Calculated properties

Ge on Ga's site next to Li on Ga's site in wurtzite GaN (P63mc) (charge 0, spin 1/2, about Cs symmetry, nucleus: N with 3 Ga at 1.94 Å, with the most spin) was studied in HSE06 hybrid DFT, where its nitrogen-14 hyperfine interaction tensor eigenvalue closest to zero equals -7.68 MHz, its ¹⁴N principal hyperfine coupling constant (middle by magnitude) equals -7.68 MHz, its ¹⁴N hyperfine A-tensor eigenvalue with the largest absolute value equals 102 MHz and its core polarisation term of the ¹⁴N isotropic HFCC equals -37.1 MHz.
Mn on Al's site in wurtzite AlN (P63mc) (charge -1, spin 5/2, about C3v symmetry, nucleus: N with 4 Al at 1.89 to 1.90 Å, 3.09 Å from the atom with the most spin) was studied in HSE06 hybrid DFT, where its nitrogen-14 hyperfine interaction tensor eigenvalue closest to zero equals 0.61 MHz, its ¹⁴N principal hyperfine coupling constant (middle by magnitude) equals 0.61 MHz, its ¹⁴N hyperfine A-tensor eigenvalue with the largest absolute value equals 1.48 MHz and its core polarisation term of the ¹⁴N isotropic HFCC equals -0.10 MHz.
Si-site Hg (Hg_Si) in β-Si₃N₄ (P6₃/m) (charge -3, spin 1/2, about Cs symmetry, nucleus: N with 3 Si at 1.74 to 1.75 Å, 3.33 Å from the atom with the most spin, mean of 2 alike) was studied in HSE06 hybrid DFT (remark: this charge is never the stable one), where its nitrogen-14 hyperfine interaction tensor eigenvalue closest to zero equals 2.56 MHz, its ¹⁴N principal hyperfine coupling constant (middle by magnitude) equals 2.60 MHz, its ¹⁴N hyperfine A-tensor eigenvalue with the largest absolute value equals 5.42 MHz and its core polarisation term of the ¹⁴N isotropic HFCC equals -0.77 MHz.